First-principles data

## BaIn2Te4 (space group I4/m)
r²SCAN+rVV10 results
average volume of barium atoms by Bader partitioning: 33.3 Å3
average volume of indium atoms by Bader partitioning: 22.3 Å3
average volume of tellurium atoms by Bader partitioning: 46.4 Å3

## Rb3Cm(PO4)2 (space group P-3m1)
DFT-r2SCAN results
average volume of rubidium atoms by Bader partitioning: 25.5 Å3
average Bader volume of Cm: 17.4 Å3
average volume of phosphorus atoms by Bader partitioning: 2.8 Å3
average volume of oxygen atoms by Bader partitioning: 17.1 Å3

## BaPt2Sn2 (space group C2/m)
DFT-r2SCAN results
average volume of barium atoms by Bader partitioning: 26.9 Å3
average volume of platinum atoms by Bader partitioning: 26.0 Å3
average volume of tin atoms by Bader partitioning: 24.5 Å3

## Cu4O(AsO4)2 (space group Pnma)
r²SCAN+U results
average volume of copper atoms by Bader partitioning: 10.8 Å3
average volume of arsenic atoms by Bader partitioning: 7.7 Å3
average volume of oxygen atoms by Bader partitioning: 13.9 Å3